Calculated properties

With r²SCAN, we obtain for D03 Ni3Sb a mismatch between the occupied parts of the Ni d band and the palladium d band of 0.67 eV. With r²SCAN, we obtain for Ni3Zn2B (space group Immm) a mismatch between the occupied parts of the Ni d band and the palladium d band of 0.40 eV. With r²SCAN, we obtain for Ni4Zn3B2 (space group C2/m) a mismatch between the occupied parts of the Ni d band and the palladium d band of 0.20 eV. With r²SCAN, we obtain for ZrNi4B2 (space group P4_2/mnm) a mismatch between the occupied parts of the Ni d band and the palladium d band of 0.21 eV. Calculations on LaNiSi2 (space group Cmcm) with r²SCAN yield a mismatch between the occupied parts of the Ni d band and the palladium d band of 0.68 eV. With r²SCAN, we obtain for NbNiAs2 (space group Pnma) a mismatch between the occupied parts of the Ni d band and the palladium d band of 0.31 eV. With r²SCAN, we obtain for ZrNi2Si2 (space group I4/mmm) a mismatch between the occupied parts of the Ni d band and the palladium d band of 0.31 eV. Calculations on Ni3Si (space group Pm-3m) with r²SCAN yield a mismatch between the occupied parts of the Ni d band and the palladium d band of 0.29 eV. Calculations on NiTaTe2 (space group Pmna) with r²SCAN yield a mismatch between the occupied parts of the Ni d band and the palladium d band of 0.43 eV. Calculations on Ni2Si (space group Cmc2_1) with r²SCAN yield a mismatch between the occupied parts of the Ni d band and the palladium d band of 0.21 eV. With r²SCAN, we obtain for Ni2BeSi (space group Fm-3m) a mismatch between the occupied parts of the Ni d band and the palladium d band of 0.38 eV. With r²SCAN, we obtain for ZrNi4Si3 (space group P4/mmm) a mismatch between the occupied parts of the Ni d band and the palladium d band of 0.40 eV. Calculations on Ni2BeGe (space group Fm-3m) with r²SCAN yield a mismatch between the occupied parts of the Ni d band and the palladium d band of 0.29 eV.